| crystal | symmetry | system | functional | result |
|---|---|---|---|---|
| In₅AlP₂As₄ | Pm | -1.6% biaxial strain parallel to (001) | PET-MAD-S 1.6 (machine-learned potential) | energy relative to the unstrained cell 5.501 meV/atom; mean in-plane stress, positive in tension -2.114 GPa |
| CuZnAlAs₂ | Pmmm | - | DFT-PBE | volume 20 Å³ per atom |